Simulation summary

- karrooite (MgTi<sub>2</sub>O<sub>5</sub>) (Cmcm): HSE calculated direct band gap 4.53 eV; vs observed: band gap 3.4 eV (pseudobrookite)
- AcAu4Zn6 (P-6m2), (11-22) surface: r²SCAN work function Φ 3.7 eV
- tetragonal La<sub>2</sub>InSi<sub>2</sub> (P4/mbm): r2SCAN+rVV10 shear modulus of elasticity 39 GPa, E 97 GPa
- Hg2SnSiP4 (I-4): HSE calculated bandgap 1.2 eV